Calculated properties

With PET-MAD-S 1.6 (machine-learned potential), we obtain for Ge4Sn2S4TeSe (Cm) (-1% biaxial strain in the (001) plane) (remark: doubtful: it relaxed to a cell whose proportions differ from the given one's by over 8%) a lowest ω_opt(Γ) (< 0 if imaginary) of 46.05 1/cm.